{"compound": "bixbyite In2O3", "space_group": "Ia-3, #206", "system": "substitutional copper on the indium site (Cu_In), on the 8a site with 6 O neighbours at a mean 2.18 Å", "method": "r²SCAN", "remark": "this charge state isn't settled", "distance from the Cu atom to its nearest neighbour, O (charge +2) [Å]": 1.96, "displacement of the Cu atom from the lattice site (charge +2) [Å]": 0.00, "distance from the Cu atom to its nearest neighbour, O (charge +1) [Å]": 1.94, "displacement of the Cu atom from the lattice site (charge +1) [Å]": 0.00, "distance from the Cu atom to its nearest neighbour, O (charge 0) [Å]": 2.05, "displacement of the Cu atom from the lattice site (charge 0) [Å]": 0.00}
{"compound": "A-La2O3", "system": "copper at an interstitial site (Cu_i)", "method": "HSE06", "distance from the Cu atom to its nearest neighbour, O (charge +3) [Å]": 1.82, "distance from the Cu atom to its nearest neighbour, O (charge +2) [Å]": 1.92, "distance from the Cu atom to its nearest neighbour, O (charge +1) [Å]": 2.09, "distance from the Cu atom to its nearest neighbour, O (charge -1) [Å]": 2.53}